DFT results

Calculations on an extra Ga atom in hydrogenated amorphous silicon carbonitride (SiCN:H) with 21% H (charge +2, Fermi level at mid-gap, mean over cells' lowest sites) with DD-PBE0 on r²SCAN geometries (remark: not checked against measurements; the glass is a bond-switching model; the guest binds to a flaw of the glass in some cells; the glass settled further in some cells) yield a solution energy relative to an isolated Ga atom of -0.94 eV. With PBEsol on r²SCAN geometries, we obtain for the La_Ru defect in RuSi (space group Pm-3m, No. 221) (remark: not checked against measurements) a dissolution energy of La with elemental bulk La and Ru as reference states of 5.80 eV.